| crystal | space group | system | experimental value | method | result |
|---|---|---|---|---|---|
| LaAuSe$_2$ (lanthanum gold selenide) | C2/m | - | - | optB86b-vdW | volume 29.2 Å³/atom |
| 1T-hafnium diselenide | P-3m1 | -1.5% axial strain along [11-20] at fixed cross-section | - | r2SCAN+D3(BJ) | energy relative to the unstrained cell 2.435 meV/atom; uniaxial stress, positive in tension -2.007 GPa |
| FeCo$_2$NiB$_2$ (iron cobalt nickel boride) | Fmm2 | - | - | LDA | density of states within about 0.4 eV of the Fermi level 1.033 states/eV per atom; spin polarisation near the Fermi level -44.90 %; largest spin moment on one atom 1.928 μB |
| AlNbO$_4$ (aluminium niobate) | F-43m | - | - | HSE06 | density 2.176 g/cm³; mean distance to the nearest neighbour 1.760 Å; lattice constant a 8.249 Å; mean distance from the Nb site to its 4 nearest neighbours 1.825 Å |
| Mg$_4$ZnO$_5$ (magnesium zinc oxide) | R-3m | - | - | PET-MAD-S 1.6 (machine-learned potential) | shear modulus (Hill average) 114.8 GPa; Young's modulus (Hill average) 279.1 GPa; elastic constant C11 335.5 GPa; elastic constant C12 83.91 GPa; elastic constant C13 71.16 GPa; elastic constant C33 345.9 GPa |
| Cd4SSeTe2 | R3m | - | - | TASK | mean electron mass 0.16 m_e |
| AlAs (aluminum arsenide) | P4$_2$/mnm | - | AlAs (F-43m): smallest direct gap 3.02 eV (300 K) | LDA | calculated smallest direct gap 1.507 eV |
| wakefieldite (yttrium orthovanadate) | - | - | band gap 3.5 eV | DD-r2SCANH | calculated smallest direct gap 5.338 eV |